Task: estimate the PBE result for a 2D sheet of BiSbTe₃.
Answer: electron affinity 4.45 eV

Task: estimate the PBE result for RbCsGeF₆ in P3m1, No. 156.
Answer: calculated band gap 5.84 eV

Task: estimate the HSEsol result for Mo3CrN4 in C2/m (at 10 GPa).
Answer: magnetic moment 0.00 μB/atom

Q: What does r²SCAN give for InGaSeTe in Ima2 (-2.4% biaxial strain in the (001) plane)?
A: The lattice constant a is 6.778 Å, the lattice constant b is 7.800 Å, the lattice constant c is 8.641 Å, the density is 5.686 g/cm³, the mean distance to the nearest neighbour is 2.800 Å and the shortest distance from Te to its first shell of neighbours is 2.819 Å.

Task: estimate the PBE+D3 result for barium calcium arsenide (Ba₂CaAs₂) in Cmc2₁, No. 36 (ε_biax = +2.4% in the (001) plane) (remark: doubtful: it includes the strain energy of another functional's geometry).
Answer: energy relative to the unstrained cell 0.600 meV/atom

Q: What does SevenNet-0 (machine-learned potential) give for In₂Au₂O₃S₃ in C2, No. 5?
A: The volume is 19.2 Å³/atom.

Q: What does PBE give for GeSi₅C₆ in P3m1, No. 156 (pressurized to 4 GPa)?
A: The change in volume is -1.856 %.

Q: What does HSE06@PBE give for Al₄As₃Sb in Cm, No. 8?
A: The calculated band gap is 1.62 eV.